Simulation summary

TiFe4In [No. 216]; DFT-PBEsol (remark: doubtful); lowest Γ-point phonon frequency excluding acoustic modes (imaginary reported as negative): 163.1 cm^-1
La4Y2Si3Se3 [No. 12]; PET-OMat-S (machine-learned potential); lowest Γ-point phonon frequency excluding acoustic modes (imaginary reported as negative): 88.58 cm^-1
Mg6S2SeTe3 [No. 156]; SevenNet-l3i5 (machine-learned potential); lowest Γ-point phonon frequency excluding acoustic modes (imaginary reported as negative): 28.86 cm^-1
Ag3In2Sn3 [No. 166]; HISS (remark: doubtful: it relaxed to a cell whose proportions differ from the given one's by over 8%); lowest Γ-point phonon frequency excluding acoustic modes (imaginary reported as negative): -33.19 cm^-1
ordered Cd0.6Zn0.4S0.2Te0.8 [No. 8]; Stillinger-Weber (force field); lowest Γ-point phonon frequency excluding acoustic modes (imaginary reported as negative): 57.53 cm^-1
UCr2 [Imma]; DFT (LDA); lowest Γ-point phonon frequency excluding acoustic modes (imaginary reported as negative): 95.59 cm^-1
C6H2Cl2O4 [No. 14], at 6 GPa; PET-OMat-S+D3(BJ) (machine-learned potential); lowest Γ-point phonon frequency excluding acoustic modes (imaginary reported as negative): 88.84 cm^-1
In4Ga2P5As [No. 156]; PET-MAD-S 1.6 (machine-learned potential); lowest Γ-point phonon frequency excluding acoustic modes (imaginary reported as negative): 34.85 cm^-1